Cs3Li2CuSeS2 (space group Pmma) by HSE06 → computed Eg (direct) 2.98 eV, bandgap calculated with spin–orbit coupling (SOC) 2.89 eV
CsAlAs2SeS4 (space group P1) by HSE06 → computed band gap 2.70 eV
CdBe3Te4 (space group I-42m) by r²SCAN → shear modulus μ 31 GPa, modulus of elasticity in tension 78 GPa
Al2SiCN2 (space group Cmc21) by HSE06 → volume per atom 10.4 Å³/atom
Sr3LaO4 (space group P4/mmm) by r2SCAN+rVV10 → magnetic moment per atom 0.00 μB per atom
Ag2CdGeSe4 (space group P-42m) by r2SCAN+rVV10 → ΔHf -0.32 eV/atom
KLiBa2Th4CO3F12 (space group Cmmm) by HSE06 → computed band gap 4.16 eV
ThAl2 (space group I41/amd) by r²SCAN → current spin polarisation (positive for majority spin) 0.00 %, ωp,min over all directions 1.48 eV, plasma frequency maximized over polarization directions 1.63 eV, resistivity–mean free path product 102.6 10⁻¹⁶ Ω m², best-axis ρλ product 98.2 10⁻¹⁶ Ω m², ρ × λ (worst-case axis) 112.6 10⁻¹⁶ Ω m²